| crystal | space group | case | measured | functional | remark | result |
|---|---|---|---|---|---|---|
| MnTiH6 | R-3m | - | - | r²SCAN | - | atomic volume 6.2 Å^3/atom |
| ZnBaSb$_2$ | P4/nmm | +0.8% biaxial strain in the (001) plane | - | MS-B86bl | - | electronic DOS in a window of about ±0.2 eV centered on the Fermi energy 0.163 states/eV per atom |
| N-niobium pentoxide | - | -3.6% biaxial strain in the (001) plane | Nb2O5 (α): electron mass 4 m_e (oxygen-deficient, n-type, Seebeck effect) | GGA-PBEsol | doubtful: the cell isn't fully relaxed | average electron effective mass 0.80 mₑ |
| titanium(III) sulfide (Ti$_2$S$_3$) | R$\bar{3}$c | - | - | GGA-PBEsol | - | theoretical electronic band gap 0.00 eV |
| Ga$_2$Zn$_4$La | Cmmm | at 5 GPa | - | HSE12s | - | theoretical electronic band gap 0.00 eV |
| Ni$_4$Sr$_2$GeP$_3$ | Amm2 | - | - | r²SCAN | - | atomic volume 16.9 Å^3/atom |
| Al$_6$CrZr | P4/mmm | - | - | GGA-PBEsol | - | volumetric mass density 4.031 g/cm3; mean NN distance 2.726 Å; lattice constant a 3.855 Å; cell parameter along the c axis 8.458 Å; ⟨d⟩ from the Zr site to its 12 NNs 2.883 Å |
| Pb$_3$P$_4$ | P$\bar{4}$3m | - | - | HSE | - | theoretical electronic band gap 0.57 eV |